Calculated properties

* Sc₂CoNi₂ (No. 71): r2SCAN V_zz at the Sc nucleus -2.96 ×10²¹ V/m², asymmetry parameter of the electric field gradient at Sc 0.30, modulus of the scandium nuclear quadrupole coupling e²Qq/h 15.8 MHz, highest-frequency Sc NQR line 3.35 MHz, V_zz at the Co nucleus 2.21 ×10²¹ V/m², asymmetry parameter of the electric field gradient at Co 0.71
* ThCu₅Sn (No. 62): r2SCAN V_zz at the Th nucleus 1.88 ×10²¹ V/m², asymmetry parameter of the electric field gradient at Th 0.96, modulus of the thorium nuclear quadrupole coupling e²Qq/h 142 MHz, highest-frequency Th NQR line 37.7 MHz, V_zz at the Sn nucleus -8.76 ×10²¹ V/m², asymmetry parameter of the electric field gradient at Sn 0.08